Computed values

DFT (PBEsol) run on orthorhombic Cu₂ClBr (Amm2) finished: atomic volume = 17.1 Å3/atom